DFT results

compound & space group & system & method & remark & result \\
\hline
Mo$_{2}$O$_{8}$Zr & #12 & +1.6% uniaxial strain parallel to [001] & rev-vdW-DF2 & doubtful & hole eff. mass (directional harmonic avg.) 2.806 m_0 \\
Au$_{4}$Ni$_{4}$Zr & #139 & - & PET-OMat-S (machine-learned potential) & without LO-TO splitting & highest optical phonon frequency at Γ 202 cm-1 \\
Bi$_{2}$Cd$_{2}$Sr & #164 & - & LDA & without LO-TO splitting & highest optical phonon frequency at Γ 126 cm-1 \\
NbPt$_{3}$Se$_{6}$Te$_{2}$ & #156 & - & HSE06+D3(BJ) & - & density of states within about 0.4 eV of the Fermi energy 0.208 states/eV per atom \\
In$_{2}$OSr$_{6}$ & #225 & +0.5% uniaxial strain parallel to [111] & HSE06 & - & density of states within about 0.2 eV of the Fermi energy 1.009 states/eV per atom; E(ε) − E(0) 0.134 meV/atom; σ$_{uniaxial}$ (tensile > 0) 0.264 GPa \\
GeSe$_{2}$ & #122 & (110) biaxial strain, ε = -1.5% & HSE06 & - & average volume per atom 28.2 Å³/atom \\
PdPt$_{2}$Se$_{6}$ & #162 & - & rVV10 & - & density of states within about 0.2 eV of the Fermi energy 0.283 states/eV per atom \\
MoS$_{4}$Sr & #141 & - & r2SCAN & - & calculated energy gap 1.25 eV \\
Ni$_{2}$Pb$_{3}$Se$_{5}$ & #65 & - & r2SCAN+rVV10 & - & average volume per atom 23.8 Å³/atom \\
Ba$_{5}$O$_{14}$V$_{5}$ & #164 & (0001) biaxial strain, ε = +1.5% & PBEsol & - & density of states within about 0.4 eV of the Fermi energy 0.402 states/eV per atom; DOS spin polarization near E$_{F}$ 50.98 %; largest single-site spin moment (m$_{max}$) 1.128 Bohr magnetons \\
Ge$_{4}$HfPt$_{4}$Zr$_{2}$ & #71 & 8 GPa & r2SCAN & - & maximum first-shell bond length around zirconium 3.208 angstrom; relative volume variation -3.946 % \\
Al$_{2}$As$_{5}$Ga$_{3}$ & #119 & (001) biaxial strain, ε = +2% & r2SCAN & - & relative change in the (001) interplanar spacing -1.837 % \\
Cr$_{6}$FeNi$_{5}$ & #71 & - & MEAM (force field) & without LO-TO splitting & highest optical phonon frequency at Γ 321 cm-1 \\
InAl2As3 & Imm2 & +1% uniaxial strain along [001] & GFN1-xTB (tight binding) & - & average volume per atom 22.9 Å³/atom \\
MoPt$_{3}$ & #139 & - & EAM (force field) & - & average volume per atom 15.4 Å³/atom \\
Fe2In & P-3m1 & on the lattice of Fe2Al & PBEsol & - & density of states within about 0.2 eV of the Fermi energy 0.575 states/eV per atom; mean Fermi velocity ⟨v$_{F}$⟩ 4.578 10⁵ m/s; DOS spin polarization near E$_{F}$ -27.61 %; G$_{H}$ 87.52 GPa; VRH Young's modulus 240.4 GPa; elastic stiffness c11 495.1 GPa \\
Pd4Cu3Sn & I4/mmm & - & PBEsol & - & density of states within about 0.2 eV of the Fermi energy 0.309 states/eV per atom \\
C18H4I4N4S4 & P-1 & - & GAM & doubtful: it includes the strain energy of another functional's geometry & formation energy per atom 0.09 eV per atom \\
AlGaLaZn$_{2}$ & #44 & 8 GPa & PET-OMat-S (machine-learned potential) & - & average volume per atom 18.3 Å³/atom \\
Cl$_{6}$In$_{2}$RbY & #146 & - & SevenNet-l3i5 (machine-learned potential) & without LO-TO splitting & highest optical phonon frequency at Γ 249 cm-1 \\
BiU & #221 & - & PBEsol & - & compression modulus 84 GPa \\
BaO$_{6}$Ru$_{2}$Sr & #44 & - & MS-PBEl & - & net spin moment 0.40 μ_B/atom \\
C$_{4}$H$_{5}$ClN$_{2}$O$_{4}$ & #14 & 6 GPa & rVV10 & doubtful & hole eff. mass (directional harmonic avg.) 4.876 m_0 \\
AgCl$_{3}$K & #167 & R3c before relaxation & vdW-DF-C09 & - & formation energy per atom -1.29 eV per atom \\
AgF$_{4}$Ni & #14 & spiral magnetic structure, 90° turn angle & PBEsol & - & density of states within about 0.4 eV of the Fermi energy 0.585 states/eV per atom; largest single-site spin moment (m$_{max}$) 1.167 Bohr magnetons; total energy relative to the ferromagnetically initialised calculation 30.20 meV per Ni atom \\
Br$_{2}$ISc & #12 & +2.4% biaxial (001) strain at constant perpendicular cell length & r2SCAN & - & calculated E$_{g}$^dir 3.087 eV \\
Sn$_{2}$V & #181 & - & r2SCAN & - & density of states within about 0.2 eV of the Fermi energy 0.243 states/eV per atom; DOS spin polarization near E$_{F}$ -87.42 %; largest single-site spin moment (m$_{max}$) 1.192 Bohr magnetons \\
Pt$_{2}$SSe$_{5}$Sn & #156 & -3.6% biaxial (0001) strain at constant perpendicular cell length & r2SCAN+D3(BJ) & - & calculated E$_{g}$^dir 1.029 eV \\
Lu$_{2}$N$_{4}$NbO$_{2}$Ta & #6 & - & MACE-MPA-0 (machine-learned potential) & - & G$_{H}$ 54.48 GPa; VRH Young's modulus 145.8 GPa; Poisson's ratio from the Hill-averaged bulk and shear moduli 0.338; longitudinal wave velocity of the polycrystalline aggregate 4.927 km/s; polycrystalline transverse sound velocity 2.437 km/s; Debye temperature derived from elastic moduli 347.4 K \\
Pd5Mn2Sb & I4/mmm & - & OFR2 & not the ground state; doubtful: it includes the strain energy of another functional's geometry & formation energy per atom -0.31 eV per atom \\
InIr$_{2}$Ta & #123 & - & r2SCAN & - & density of states within about 0.2 eV of the Fermi energy 0.711 states/eV per atom; mean Fermi velocity ⟨v$_{F}$⟩ 4.195 10⁵ m/s \\
CN$_{2}$Nb$_{2}$W$_{2}$ & #5 & ordered variant in Imm2 & PBEsol & - & density of states within about 0.4 eV of the Fermi energy 0.377 states/eV per atom \\